Compound & Space group & Case & Functional & Remark & CBM effective mass [m₀] & measured \\
\hline
Na2TaNbO6 & P4/m & - & PBE & doubtful & 0.43 & - \\
Al5PAs4 & R3m & on the lattice of Ga5PAs4 & r2SCAN & - & 0.32 & - \\
CdZnSSe & P3m1 & +2.4% uniaxial strain along [0001] & LAK & - & 0.17 & - \\
KBaTiNbO6 & F-43m & - & r2SCAN & - & 0.52 & - \\
orthorhombic tridymite (SiO2) & C2221 & +3% uniaxial strain along [010] & r2SCAN & - & 0.56 & SiO2 (amorphous): electron mass = 0.5 m_e (film, tunnelling effective mass, thermally grown thin oxide, Fowler-Nordheim tunnelling) \\
zinc-blende AlAs & F-43m & at 3 GPa & MS2 & - & 0.31 & AlAs (F-43m) at ambient pressure: electron mass = 0.71 m_e (low temperature) \\
HfSiC2 & P63mc & - & LDA & - & 0.47 & - \\
In2TeSe & - & ultrathin sheet, +2% biaxial strain in its plane & PBEsol & - & 0.40 & - \\
Mo2SSe3 & P-3m1 & -0.75% biaxial strain in the (0001) plane & r2SCAN+rVV10 & - & 0.60 & - \\
cubic perovskite CsCaBr3 & Pm-3m & - & r2SCAN & - & 0.35 & - \\
Na3AgS2 & Ibam & +0.5% biaxial strain in the (001) plane & RPBE & - & 0.38 & - \\
InGa2AlO6 & R3 & - & PBE & - & 0.25 & - \\
K3HI2 & P4/mmm & on the lattice of Rb3HI2 & r2SCAN+D3(BJ) & - & 0.49 & - \\
Ga2Cd3SnO8 & Cm & - & r2SCAN & - & 0.19 & - \\
KScZr2O6 & P4/mmm & - & PBE & doubtful & 0.89 & - \\
ZnAl2O4 spinel & Fd-3m & +1.5% biaxial strain in the (001) plane & PBE & - & 0.33 & - \\
SnGeSe2 & Cmc21 & - & rev-vdW-DF2 & doubtful: the gap is so narrow that the bands may be inverted & 0.25 & - \\
In3GaTeSe3 & Pm & -1.5% biaxial strain in the (001) plane & PBEsol+D3 & - & 0.10 & - \\
CuYCl4 & P2/m & - & PBE+D3(BJ) & doubtful & 1.34 & - \\
PbSnI4 & R-3m & +1% biaxial strain in the (0001) plane & optB88-vdW & - & 0.37 & - \\
La2ScAl3O9 & Cmmm & - & PBEsol & - & 0.87 & - \\
Zr3TiO8 & I-42m & - & PBE & doubtful & 2.75 & - \\
MgZnO2 & P3m1 & +3% biaxial strain in the (0001) plane & LDA & - & 0.24 & - \\
W4Se5Te3 & Cm & - & rev-vdW-DF2 & doubtful & 0.45 & - \\